Computed values

Q: What does DFT (LDA) give for Cs1 Li1 Nb2 O6 in R3 (remark: doubtful: this method may have relaxed the cell to another structure than the given one)?
A: The direction-averaged hole mass m_h (harmonic mean) is 3.572 m₀.

Q: What does DFT (LDA) give for Ga2 O7 P1 Sc1 in Cm (remark: doubtful)?
A: The direction-averaged hole mass m_h (harmonic mean) is 5.046 m₀.

Q: What does DFT-PBEsol give for Al1 Ga1 In1 P3 in P3m1 (biaxial ε_∥ = -1%, (0001) plane)?
A: The direction-averaged hole mass m_h (harmonic mean) is 0.247 m₀, the elastic strain energy is 2.374 meV/atom and the half-trace of the in-plane stress tensor (compression negative) is -1.706 GPa.

Task: estimate the DFT-r2SCAN result for LiCoOSe in R3m (at 1.5 GPa).
Answer: direction-averaged hole mass m_h (harmonic mean) 3.364 m₀

Task: estimate the DFT-PBE result for Ga1 N6 Sc3 Y2 in R3.
Answer: direction-averaged hole mass m_h (harmonic mean) 0.561 m₀, Hill shear modulus 49.87 GPa, VRH Young's modulus 132.8 GPa, single-crystal elastic constant C11 208.3 GPa and single-crystal elastic constant C12 152.2 GPa

Q: What does rSCAN give for Mg1 O3 Ti1 in C2/m?
A: The direction-averaged hole mass m_h (harmonic mean) is 2.280 m₀.

Q: What does DFT (LDA) give for a sheet of CdSn3O4 (+1% uniaxial strain in its plane, at right angles to a shortest lattice vector) (remark: doubtful)?
A: The direction-averaged hole mass m_h (harmonic mean) is 3.275 m₀.

Q: What does r²SCAN+D3(BJ) give for Cd1 Ge2 O6 Zn1 in R3 (remark: doubtful)?
A: The direction-averaged hole mass m_h (harmonic mean) is 2.992 m₀.

Q: What does DFT-PBEsol give for S1 Se2 Zn3 in P3m1 (uniaxial strain ε = +1% along [1-100])?
A: The direction-averaged hole mass m_h (harmonic mean) is 0.257 m₀, the elastic strain energy is 0.492 meV/atom and the stress along the uniaxial loading direction (positive for tension) is 0.839 GPa.

Q: What does DFT-PBEsol give for Na3LiNb4O12 in C2 (+1.5% biaxial strain in the (001) plane, other dimensions held) (remark: doubtful)?
A: The direction-averaged hole mass m_h (harmonic mean) is 2.569 m₀.

Q: What does SCAN give for Ga3AlAs4 in I-42m?
A: The direction-averaged hole mass m_h (harmonic mean) is 0.139 m₀.

Q: What does LAK give for Pb5 S1 Se2 Te2 in R3m?
A: The direction-averaged hole mass m_h (harmonic mean) is 0.138 m₀.

Q: What does rev-vdW-DF2 give for 2H-WTe2 in P63/mmc (remark: doubtful)?
A: The direction-averaged hole mass m_h (harmonic mean) is 0.484 m₀.

Q: What does WC give for cubic perovskite CaHfO3 in Pm-3m (at 2 GPa) (remark: doubtful)?
A: The direction-averaged hole mass m_h (harmonic mean) is 1.264 m₀.

Task: estimate the DFT-PBE result for defect chalcopyrite ZnGa2S4 (biaxial ε_∥ = +1%, (001) plane).
Answer: direction-averaged hole mass m_h (harmonic mean) 0.477 m₀, elastic strain energy 0.851 meV/atom and half-trace of the in-plane stress tensor (compression negative) 0.631 GPa

Task: estimate the PBE+D3(BJ) result for Si2GeO6 in C222 (+2% biaxial strain in the (010) plane) (remark: doubtful).
Answer: direction-averaged hole mass m_h (harmonic mean) 3.608 m₀